At the DFT-LDA level, La-doped polar orthorhombic Hf0.5Zr0.5O2 (Pca2₁) with La on 6.25% of cation sites and charge-compensating vacancies on 1.56% of O sites ((001) film at -2% biaxial strain, one quasi-random Hf15Zr15La2O63 cell, lowest unconstrained path found for polarization reversal in 32 formula units) (remark: not checked against measurements) shows a ΔEsw (switching barrier) of 27.2 meV per formula unit. According to HSE06 on r2SCAN+rVV10 geometries, orthorhombic Pca2_1 HfO2 with La and Y on 6.25% and 6.25% of the cation sites and compensating V_O on 3.12% of the O sites (stress-free, one quasi-random Hf28La2Y2O62 cell, uniform polarization reversal with oxygen crossing the cation planes, through Pbcm) (remark: not checked against measurements) has a ΔEsw (switching barrier) of 188.8 meV per formula unit. According to DFT (PBEsol), Mg-doped polar orthorhombic HfO2 (Pca2₁) with Mg on 3.12% of cation sites and charge-compensating vacancies on 1.56% of O sites ((111) film at +2% biaxial strain, one quasi-random Hf31MgO63 cell, lowest unconstrained path found for polarization reversal in 32 formula units) (remark: not checked against measurements; the path passes a structure below both polar states) has a ΔEsw (switching barrier) of 22.6 meV per formula unit. According to r2SCAN+rVV10, AlN (wurtzite), Sc content 8.33% of cation sites ((0001) film at +2% biaxial strain, one quasi-random Al44Sc4N48 cell, lowest unconstrained path found for polarization reversal in 48 formula units) (remark: not checked against measurements) has a ΔEsw (switching barrier) of 75.4 meV per formula unit.